Computed values

According to HSE06 hybrid DFT, V_O–N complex near the a-SiO<sub>2</sub>/a-InGaZnO<sub>4</sub> interface, model 2 (d<sub>int</sub> = 3.2 Å (in a-InGaZnO<sub>4</sub>, from interface #1)) (remark: one site in one model; a metastable level; this method missed its lab check) has a transition level above valence band of amorphous InGaZnO4 (+1/0) of 1.50 eV and a transition level above valence band of amorphous InGaZnO4 (0/-1) of 0.97 eV.
According to r2SCAN meta-GGA, Mg_Ga + H near the interface of amorphous Al<sub>2</sub>O<sub>3</sub> on amorphous InGaZnO<sub>4</sub> (d<sub>int</sub> = 2.3 Å (in a-InGaZnO<sub>4</sub>, from interface #1)) (remark: one site in one model; one charge is only metastable; includes a wider rearrangement of the stack; the same calculation in HSE06 missed its lab check) has a transition level above valence band of amorphous InGaZnO4 (+1/0) of -0.26 eV.